Simulation summary

| Formula | Symmetry | Case | Method | Remark | Result |
|---|---|---|---|---|---|
| O4TaTi | I-4m2, no. 119 | - | SevenNet-l3i5 (machine-learned potential) | without LO-TO splitting | top zone-centre optical mode 519 1/cm |
| MgAgAlSe3 | Cm | -1% uniaxial strain along [010] | evGW0@r2SCAN | - | theoretical direct band gap 2.401 eV |
| epsilon-NNi3 | - | +0.5% [1-100] uniaxial strain | PET-OMat-S (machine-learned potential) | - | cell volume per atom 9.9 Å^3/atom |
| GdYO4 | Cm | - | r2SCAN | - | CBM effective mass 1.52 mₑ |
| Nb6MnTl | Pm-3 | - | HISS | - | electronic density of states near the Fermi level (within about 0.2 eV) 0.507 states/eV per atom |
| CaNi3O8Ru | R-3m, no. 166 | - | PBEsol+DMFT | - | maximum long-time d-shell magnetic moment in the paramagnetic phase 2.175 μ_B; largest unscreened (instantaneous) d-shell local moment 2.566 μ_B |
| BiSe2 | C2/m, no. 12 | -3.6% [010] uniaxial strain | GFN1-xTB (tight binding) | - | strain-induced change in total energy 5.921 meV atom⁻¹; uniaxial stress σ (positive in tension) -2.321 GPa |
| B20 CrGe | P213 | - | r2SCAN | doubtful | cell volume per atom 13.9 Å^3/atom |
| CaN2Zr | R-3m, no. 166 | - | HSE06 | - | theoretical direct band gap 2.157 eV |
| W2CoPtNi2 | P4mm | - | r2SCAN+SOC | - | electronic density of states near the Fermi level (within about 0.2 eV) 0.805 states/eV per atom; largest on-site spin moment 1.742 μ_B; highest atom-resolved orbital moment m_L in absolute value 0.092 μ_B |
| C4H20B4F2N2O6 | P-1, no. 2 | under 3 GPa | HSE06+D3(BJ) | doubtful | hole conductivity effective mass (directional harmonic mean) 6.062 mₑ |
| Co4Ga2MgV | P4/mmm, no. 123 | - | MS0 | doubtful | R(589 nm) 55.87 %; refractive index n (λ = 589 nm) 4.355; extinction coefficient at 589 nm 3.286; refractive index n (λ = 193 nm) 1.756; extinction coefficient at 193 nm 2.094 |